## Mg at the coincidence-site interface formed by Ru(0001) and wurtzite-type AlN(000-1) with N termination, 1 solute per 0.76 nm², 4:3 surface unit cell match, twist angle 30°, AlN strain 0.5% and 0.5%
r2SCAN results
remark: not checked against measurements; an idealized interface, with no sites tried inside the AlN
surface segregation energy, substitutional solute in bulk Ru to the Ru fracture surface, negative if bound: -1.76 eV

## monoclinic hafnium dioxide [No. 14], Cu–Sn complex (Cu_{i}–Sn_{Hf}), charge +2, spin 1/2, about C1 symmetry, nucleus: Cu with 4 O at 1.90 to 1.93 Å, 1 Sn at 2.53 Å and 1 Hf at 2.56 Å, part of the defect and with the most spin
DD-PBE0 on HSE06 geometries results
remark: transition-metal guests' couplings missed their lab check; much of the isotropic part may be the PAW potential's error; the orbital term is left out, and may be large
Fermi contact contribution to the ⁶³Cu hyperfine coupling: -357 MHz

## diffusion of the Al vacancy along the coincidence interface of NiAl(110) with O-terminated α-quartz SiO2(0001), 15:8 surface unit cells, twist angle 30°, in-plane strain in SiO2 of 2.9% and 0.8%
RPBE results
remark: the same calculation in r2SCAN missed its lab check; an idealized interface
energy of the defect at the boundary minus that of the same defect in bulk NiAl: -1.22 eV

## wurtzite Al0.67Sc0.33N(0001) thin-film capacitor with its top and bottom Pt(111) electrodes shorted together, 8 cation planes, ordered alloy with zigzag minority-cation chains, fcc Pt in-plane strained to the film, abrupt interfaces and one domain, metal atoms of the top electrode's first plane replaced by Ru, polarization pointing out of the film at the top interface
r2SCAN+rVV10 results
remark: not checked against measurements
bulk-normalized out-of-plane polarization at the film's midplane: 100 %

## SiHCl3* dissociation into SiHCl2* and Cl* on Si-terminated CoSi2(111) with 5.4 preadsorbed Co atoms per nm², 1.12 nm² of surface per periodic cell
rev-vdW-DF2 results
remark: this method missed its lab check on clean surfaces' barriers; the program warned about an electronic state; DFT didn't follow the whole path; it binds differently on the clean surface
transition-state energy relative to that on the clean surface, both referenced to the gas phase: -1.37 eV

## cubic iridium (Ir) [Fm-3m, cubic], randomly distributed substitutional I on Ir sites, 2.9 per 100 lattice sites, atoms at rest, averaged over directions
LDA + Kubo-Greenwood on PBEsol geometries results
ρ0: 15.6 uOhm cm
ratio of residual resistivity ρ0 to defect content: 5.4 μΩ cm per % of sites

## cobalt [No. 194], freestanding 3.96 nm thick membrane with (0001) surface orientation, made, 20 atomic layers thick, [1-100] transport direction, T = 300 K
PBEsol results
remark: not checked against measurements
ballistic electrical conductance per unit width with a rigid -0.2 eV shift of the Fermi level: 53.6 G₀/nm
ballistic electrical conductance per unit width with a rigid -0.1 eV shift of the Fermi level: 54.6 G₀/nm
ballistic electrical conductance per unit width with a rigid +0.1 eV shift of the Fermi level: 57.5 G₀/nm
ballistic electrical conductance per unit width with a rigid +0.2 eV shift of the Fermi level: 59.7 G₀/nm

## COOH adsorbed on Rh(211) precovered with hexafluoroacetylacetonate at 1.7 per nm², 1.78 nm² cell, hfac: hexafluoroacetylacetonate
r2SCAN+rVV10//rev-vdW-DF2 results
remark: the same calculation in rev-vdW-DF2 missed its lab check on clean surfaces; the layer has a lower arrangement that the search missed; the search may have missed a lower arrangement of the layer; the slab's lower magnetic state isn't used
E_f [H2O(g)/CH4(g)/H2(g) reference]: 0.80 eV